First-principles data

HISS predicts that Fe on Si's site in 4H-SiC (P63mc) (on the hexagonal site of Si, net spin 3 μB at charge +1 and 4 μB at charge 0) (remark: the spin is unsure; such values missed their lab check) has a structural relaxation energy of the q = +1 state from the atomic positions of the q = 0 state of 0.31 eV, a Huang–Rhys factor in charge state +1, starting from the geometry of charge state 0 of 4.6, an effective mode energy in charge state +1, one-dimensional +1/0 configuration coordinate of 57 meV, a structural relaxation energy of the q = 0 state from the atomic positions of the q = +1 state of 0.34 eV, a Huang–Rhys factor in charge state 0, starting from the geometry of charge state +1 of 4.8 and an effective mode energy in charge state 0, one-dimensional +1/0 configuration coordinate of 62 meV. rev-vdW-DF2 predicts that the band of the antisymmetric C-H stretch of CH3 bonded to O (2 modes per cell) at the reacting site after the step O-H* + Hf(MeCp)2Me(OMe) → O-Hf(MeCp)Me(OMe)* + MeCpH on hydroxylated α-cristobalite SiO2(101) (single silanols, 4.9 OH/nm²) (A_cell = 1.6 nm²) (remark: not checked against measurements; the product may have lower forms) has an I_IR per cell (E ⊥ surface) of 15 km/mol. r2SCAN gives Hf on the Si site adjacent to B on the Si site in beta-N4Si3 (charge-state-specific ground-state geometry) (remark: the supercell may bias an open shell's anisotropy; not checked against measurements) a strain derivative of the formation energy in charge state 0 under tensile biaxial strain in the (001) plane of -133 meV/%, a strain derivative of the defect formation energy for uniaxial stress along [100] (tensile strain positive), charge state 0, minimum over defect orientations of -133 meV/% and a rate of change of the formation energy with uniaxial-stress tensile strain along [100], q = 0, highest value over orientations of 16 meV/%. r2SCAN gives diffusion of the pair of substitutional S and a vacancy on Ni sites along the Σ7 (321)[-111] symmetric tilt grain boundary in CsCl-type NiAl (remark: not checked against measurements) a segregation energy relative to the same defect in bulk NiAl (negative = favourable) of -1.72 eV. G0W0@ωB97X-D3(BJ)//ωB97X-D3(BJ) predicts that gaseous NbCl2 (name: niobium dichloride) (remark: not checked against measurements) has an E_B of occupied level 7 (numbered from the HOMO, degenerate levels grouped) of 24.4 eV and an E_B of occupied level 8 (numbered from the HOMO, degenerate levels grouped) of 24.9 eV. LAK on r2SCAN geometries predicts that a Zn atom (bonded to 4 O; 3.19 Å from the defect) at interstitial H (charge -1; as H on metal; nearest metals Ga at 1.7 Å, In at 1.9 Å, Zn at 2.8 Å, Zn at 2.9 Å and Zn at 3.2 Å) in amorphous In-Ga-Zn-O (In:Ga:Zn = 1:1:2) (remark: such values missed their lab check; a learned potential made the glass; usually not the lowest form at this charge) has a zinc-67 quadrupolar coupling C_Q of -29.9 MHz. r2SCAN predicts that Zn on the Al site adjacent to Ti on the Al site in AlN (net charge 0 e) has a Q_N (Bader, single atom at r = 1.2 Å from the defect centre) of -1.95 e, a Q_N (Bader, single atom at r = 2.1 Å from the defect centre) of -2.16 e, an avg. Bader charge (2 N sites, 2.5 Å from defect center) of -2.25 e, an avg. Bader charge (2 N sites, 3.1 Å from defect center) of -2.16 e, a Q_N (Bader, single atom at r = 3.4 Å from the defect centre) of -2.25 e and an avg. Bader charge (2 Al sites, 3.9 Å from defect center) of 2.41 e. HSE06 predicts that Lu on the Hf site adjacent to Lu on the Hf site in monoclinic HfO2 (P2_1/c) (charge -1, spin 1/2, about C1 symmetry, nucleus: O with 2 Hf at 2.00 to 2.09 Å and 1 Lu at 2.16 Å, 2.81 Å from the atom with the most spin) (remark: this charge is never the stable one) has a spin-up minus spin-down p occupation in the atom's PAW sphere of 0.024 electrons. rev-vdW-DF2 gives O abstraction from HCOOH* to give CHOH* and O* on Ru(10-15) bearing 1.8 PhEt per nm² (1.69 nm² cell, PhEt: ethylbenzene) (remark: not checked against measurements; an adsorbed state may be short-lived) a reaction energy for separately adsorbed reactants and products of -0.72 eV. HSE06 predicts that tetragonal (P42/nmc) HfO2 with Y on 6.25% of the cation sites, Ce on 3.12% of the cation sites and compensating vacancies on 1.56% of the O sites (stress-free, one quasi-random Hf29Y2CeO63 cell) (remark: not checked against measurements; the tetragonal cell is distorted, and is tetragonal only on average) has a calculated band gap (counting any defect levels) of 4.13 eV. TASK on r2SCAN geometries predicts that wurtzite CdS (P63mc) with Al on 2.78% of the Cd sites (5.5×10²⁰ cm⁻³) (periodic array of neutral dopants, at the undoped r2SCAN+rVV10 lattice, no spin-orbit coupling) (remark: the same calculation in HSE06 missed its lab check) has an optical effective mass along the c axis (undoped host, rigid bands, same electron concentration) of 0.366 mₑ and an in-plane (⊥ c) electron optical mass for the rigid-band host at equal carrier concentration of 0.413 mₑ. PBE0-D4//rev-vdW-DF2 predicts that solid Ga(C13H30N3S)(Me)2 (C13H30N3S has SMILES CC(C)(C)N=S(C)(=NC(C)(C)C)[N-]C(C)(C)C) (molecular crystal, space group P21/c, 8 formula units per primitive cell, hypothetical packing copied from the Al analogue, an ordered model of a disordered crystal) (remark: the same calculation in rev-vdW-DF2 missed its lab check on differences between like compounds) has an electronic sublimation energy (no vibrational corrections) of 96.4 kJ mol⁻¹, a Δ_subH at 298 K (approximated by static Δ_subE − 2RT) of 91.4 kJ mol⁻¹ and a D4 vdW part of the vibrationless sublimation energy of 106.2 kJ mol⁻¹. LAK on r2SCAN geometries predicts that a Zn atom (bonded to 5 O at 2.02 to 2.16 Å) in amorphous Ga-Zn mixed oxide with a molar Ga-to-Zn ratio of 5:1 (pristine, quenched model 8) (remark: such values missed their lab check; a learned potential made the glass) has a zinc-67 quadrupolar coupling C_Q of 11.8 MHz. PBEsol on HSE06 geometries gives As on N's site next to As on N's site in wurtzite GaN (P63mc) (charge +1, spin 1/2, about Cs symmetry, nucleus: As with 4 Ga at 2.28 to 2.34 Å, part of the defect and with the most spin, mean of 2 alike) an eQV_zz/h at the ⁷⁵As nucleus of 124 MHz and a spin density integrated over the atom's Voronoi cell of 0.239 electrons. DD-PBE0 on HSE06 geometries predicts that a W interstitial in AsGa (charge +1, spin 1/2, about C3v symmetry, nucleus: Ga with 4 As at 2.44 to 2.48 Å, 4.68 Å from the atom with the most spin, mean of 6 alike) (remark: the isotropic part lacks core polarization) has a gallium-69 contact hyperfine constant of -11.6 MHz and an axial hyperfine coupling constant b of ⁶⁹Ga (with A∥ = a + 2b) of -0.46 MHz. r2SCAN+rVV10//rev-vdW-DF2 gives SiCl4 adsorbed on Si-terminated tetragonal MoSi2(112) precovered with 2.4 (CH3)3CN per nm² (lateral cell area: 1.65 nm²) (remark: the same calculation in rev-vdW-DF2 missed its lab check on clean surfaces) a binding energy to the surface (negative if bound) of -0.41 eV. RPBE//rev-vdW-DF2 predicts that the reaction SiH3CH3* → SiH2CH3* + H* on Ni-terminated δ-Ni2Si(100) (axes b < a < c) precovered with 13.4 Si per nm² (lateral cell area: 1.05 nm²) (remark: the surface itself rearranges; the reactant is unbound in this method, so this means little) has an activation energy (E_a) relative to the adsorbed reactant state of 0.68 eV. PW6B95-D3(BJ)//ωB97X-D3(BJ) gives the gas-phase oxidative addition WCp2 + SiH2Cl2 → W(SiH2Cl)Cp2Cl (remark: the same calculation in ωB97M-V missed its lab check on activation energies; strong spin-orbit coupling is left out) an activation enthalpy at 298 K relative to the separated reactants on the triplet surface of -11.4 kJ mol⁻¹. DD-RSH-CAM gives Se on the O site in ferroelectric LiO3Ta (R3c) a nearest-neighbor Se-O distance (charge state +4) of 1.76 Å, an off-center displacement of Se (charge state +4) of 1.62 Å, a nearest-neighbor Se-O distance (charge state +2) of 1.82 Å, an off-center displacement of Se (charge state +2) of 0.79 Å, a nearest-neighbor Se-Li distance (charge state 0) of 2.26 Å and an off-center displacement of Se (charge state 0) of 0.50 Å. harmonic transition-state theory on r2SCAN+rVV10//rev-vdW-DF2 gives the step N2H4* + Cl* → NH2NH* + HCl* on Mo(321) with a preadsorbed Cl coverage of 7.2 nm⁻² (lateral cell area: 1.11 nm²) (remark: the same calculation in rev-vdW-DF2 missed its lab check on clean surfaces' barriers; the barrier may be too high, as the path starts above the reactants' lowest state) a common logarithm of the rate constant of the forward reaction in s⁻¹ per site, at 200 °C and unit coverages of -3.9, a common logarithm of the rate constant of the forward reaction in s⁻¹ per site, at 300 °C and unit coverages of -0.8, a common logarithm of the rate constant of the forward reaction in s⁻¹ per site, at 400 °C and unit coverages of 1.4 and a lg(k_rev/s⁻¹) at 300 °C, site-normalised, unit coverages of 11.0. HSE06 gives an N vacancy with added Cl near the interface of SiO2 on Si3N4 (1.1 Å into the amorphous SiO2 from interface 1) (remark: one site in one model; this method missed its lab check) a (+2/0) charge transition level above the a-Si3N4 VBM of 2.05 eV. harmonic transition-state theory on rev-vdW-DF2 gives the reaction Sc(Me-amd)Cp2* → Sc(CH3NC(CH3)NCH2)Cp2* + H* on Al/Sc-terminated Al3Sc(111) precovered with 6.9 H per nm² (2.03 nm² cell, Me-amd: N,N'-dimethylacetamidinate) (remark: this method missed its lab check on clean surfaces' barriers; the search may have missed a lower arrangement of the layer; may be too fast, as any rise to the separated fragments isn't counted) a log₁₀ of the forward rate constant k_f (s⁻¹) at 200 °C of -0.8, a log₁₀ of the forward rate constant k_f (s⁻¹) at 300 °C of 1.4, a log₁₀ of the forward rate constant k_f (s⁻¹) at 400 °C of 3.0 and a log10 of the probability of reaction per impinging gas molecule at 300 °C, provided the layer does not block it of -9.7. DD-RSH-CAM predicts that Nb on the In site in ordered In0.25Al0.75P (P-43m) (ordered alloy) (remark: a charge may not be stable) has a lowest stable charge state of -1 e. r2SCAN+rVV10 predicts that a shorted metal-ferroelectric-metal structure of Pca2_1 ZrO2(111) with Ru(0001) as top and bottom electrodes (6 cation planes thick, hcp Ru strained to fit the film, abrupt single-domain model, polarization counted from cubic fluorite, with 1/2 O removed and 1/2 F added for each outermost cation at its top interface, polarized away from the top interface, at the interface that the polarization points away from) (remark: not checked against measurements) has an interface distance d from the film's terminal cations to the electrode's first atomic layer of 2.93 Å, a Δz_buckling (first electrode layer) of 0.17 Å, an electrode Bader charge (half nearest the interface) of -0.28 e/nm², an average Bader charge of the film's outermost F atoms of -0.80 e, an average Bader charge of the film's outermost O atoms of -1.27 e and a z(outermost F) − z(outermost cations) in the film (z pointing outward) of 0.97 Å.